Computed values

| formula | symmetry | method | remark | result | observed |
|---|---|---|---|---|---|
| Rh<sub>2</sub>MnSi | Fm-3m | r²SCAN | - | density ρ 9.12 g/cm^3; energy relative to competing phases -16 meV atom⁻¹; cohesive energy E<sub>c</sub> 5.44 eV atom⁻¹; DOS at the Fermi level 0.27 per eV per atom | - |
| GeSe (germanium monoselenide) | Pmn2<sub>1</sub> | optB86b-vdW | - | density ρ 5.55 g/cm^3; energy relative to competing phases -89 meV atom⁻¹ | GeSe (orthorhombic, Pnma): density = 5.52 g/cm³ |
| VO | R-3m | HSE06 | - | density ρ 5.28 g/cm^3 | VO (rock-salt, Fm-3m): density = 5.758 g/cm³ (287 K) |
| ReMn<sub>3</sub>Al<sub>2</sub>Ge<sub>2</sub> | P-4m2 | r²SCAN | - | ΔH<sub>f</sub> -0.09 eV atom⁻¹ | - |
| Mg4MnBi2Te2 | P3m1 | r²SCAN+rVV10 | - | density ρ 5.17 g/cm^3; energy relative to competing phases 76 meV atom⁻¹; cohesive energy E<sub>c</sub> 2.82 eV atom⁻¹ | - |
| LaFeSi | P-6m2 | r²SCAN | - | energy of the FM state above the lowest magnetic order (collinear or noncollinear) 92 meV per magnetic atom | - |
| Mn<sub>2</sub>RhPt | I4/mmm | r²SCAN | - | computed electronic band gap 0.00 eV | - |
| Cu<sub>3</sub>OCl<sub>2</sub> | C2/c | r²SCAN+U | the magnetic order is undecided | maximum local magnetic moment 0.55 μ_B; magnetization 0.00 T; abs((N_↑ − N_↓)/(N_↑ + N_↓)) at E<sub>F</sub> 0.00 %; energy change from FM to the most stable non-FM ordering -2.6 meV per magnetic atom | - |